Simulation summary

Task: estimate the DFT-PBEsol result for Ga5P2AsSb2 [No. 8] (-3% uniaxial strain along [001]).
Answer: volume 23.3 Å³/atom

Q: What does DFT-r2SCAN give for ordered InCl0.5I0.5 [No. 38]?
A: The computed minimum direct band gap is 1.503 eV.

Q: What does DFT-r2SCAN give for tungstia [No. 129]?
A: The computed minimum direct band gap is 0.922 eV.
When WO3 (P21/c) is measured, the smallest direct gap is 3.5 eV (direct optical gap, photoelectrochemical).

Task: estimate the RPBE result for ordered Sn0.25Ge0.625Si0.125 [No. 156] (remark: doubtful: it includes the strain energy of another functional's geometry).
Answer: formation enthalpy 0.11 eV per atom

Task: estimate the DFT-r2SCAN result for YMn3Ta3Ge6 [No. 183].
Answer: density of states within about 0.4 eV of the Fermi energy 0.522 states/eV per atom, spin polarization near E_F -26.77 % and largest atomic spin magnetic moment 3.485 μB

Q: What does DFT-PBE give for GeZr2O6 [No. 21]?
A: The volume is 22.7 Å³/atom.

Task: estimate the DFT-PBE result for Ba3ZnP2S [No. 123] (at 1 GPa).
Answer: volume change -2.696 %

Q: What does PET-OMat-S (machine-learned potential) give for wurtzite gallium(III) antimonide [No. 186]?
A: The formation enthalpy is -0.14 eV per atom.
When GaSb (F-43m) is measured, the formation enthalpy is -41.84 kJ/mol (298 K).

Q: What does DFT-PBEsol give for NiSn8Sb [No. 21] (remark: doubtful)?
A: The density of states within about 0.2 eV of the Fermi energy is 0.517 states/eV per atom.

Task: estimate the PBE+D3(BJ) result for ordered ZrS1.5Te0.5 [No. 156] (-3% biaxial strain in the (0001) plane).
Answer: strain component in the direction normal to (0001) 1.359 %

Q: What does PET-OMat-S (machine-learned potential) give for Fe9Ga2Al [No. 139] (remark: without LO-TO splitting)?
A: The top zone-centre optical mode is 359 cm-1.

Q: What does DFT-PBEsol give for cubic lutetium dihydride (-3% biaxial strain in the (001) plane)?
A: The lowest ω_opt(Γ) (< 0 if imaginary) is 1037 cm-1.

Q: What does DFT-PBEsol give for GaAlO3 [R-3] (R-3 order with 62% unlike pairs)?
A: The formation enthalpy is -2.54 eV per atom.

Q: What does RPBE give for RbAgS [No. 129] (on the lattice of RbNaS) (remark: doubtful)?
A: The harmonic average of the effective mass of holes over crystal directions is 0.716 m_e.

Q: What does MACE-MPA-0+D3(BJ) (machine-learned potential) give for RuPtGeSi [P21] (-2.25% biaxial strain in the (010) plane, other dimensions held)?
A: The strain energy E_s is 25.14 meV/atom and the mean in-plane normal stress in the tension-positive convention is -14.24 GPa.

Q: What does DFT (LDA) give for ZrTa3Si4 [No. 25] (at 4 GPa)?
A: The volume is 15.5 Å³/atom.